Calculated properties

We ran HISS on the H-decorated V_Ga near the Si$_{3}$N$_{4}$/polar-face Al$_{0.25}$Ga$_{0.75}$N interface (Al$_{0.25}$Ga$_{0.75}$N side of interface 1 with Si$_{3}$N$_{4}$ (Al$_{0.25}$Ga$_{0.75}$N(0001), metal polarity), distance 3.2 Å) (remark: one site in one model; the defect moves or rebonds away from this site; includes a wider rearrangement of the stack; a broken-symmetry spin state; the same calculation in HSE06 missed its lab check) and found that its Fermi level position above the Al$_{0.25}$Ga$_{0.75}$N VBM where the stable charge state changes between +4 and +1 is 0.89 eV. We ran TASK on an Al vacancy near the interface of SiO2 on the polar faces of Al0.25Ga0.75N (5.9 Å into the Al0.25Ga0.75N from interface 1, the metal face, (0001), of Al0.25Ga0.75N against SiO2, at a site bonded to 4 N) (remark: one site in one model; a broken-symmetry spin state; the same calculation in HSE06 missed its lab check) and found that its Fermi level position above the Al$_{0.25}$Ga$_{0.75}$N VBM where the stable charge state changes between 0 and -1 is 0.59 eV.